We ran GGA-PBE on the point defect $\mathrm{Sn_{As}}$ in ordered AlP$_{0.75}$As$_{0.25}$ (R3m, no. 160) (on 1 of 4 sublattice sites) and found that its lattice parameter along the a axis is 3.936 angstrom, its cell length c is 39.09 angstrom, its avg. dopant–NN distance (4 neighbors) is 2.599 angstrom and its change in average atomic volume is 1.656 %. When Mg$_{4}$PdZn (C2/m, no. 12) is calculated with GGA-PBE, the lattice parameter along the a axis is 10.66 angstrom, the lattice parameter b is 3.324 angstrom, the cell length c is 6.670 angstrom, the ρ$_{calc}$ is 3.983 g/cc, the average nearest-neighbor distance ⟨d$_{NN}$⟩ is 2.770 angstrom and the conventional unit-cell parameter β is 108.4 °. When Ga$_{2}$S$_{3}$ (R$\bar{3}$, no. 148) is calculated with GGA-PBEsol, the calculated smallest direct gap is 0.670 eV. Experiment gives Ga2S3 (Cc) a band gap of 3.2 eV. When the neutral point defect $\mathrm{Cr_{Ni}}$ in Ti$_{4}$CrFe$_{2}$Ni (R3m, no. 160) (simulation box of 32 atoms) is calculated with r²SCAN, the density of electronic states g(E) within roughly 0.4 eV on either side of the Fermi level is 0.741 states/eV per atom, the spin polarization near the Fermi level is -31.66 %, the net μ$_{spin}$ per cell is 7.128 Bohr magnetons and the largest on-site spin moment is 1.858 Bohr magnetons.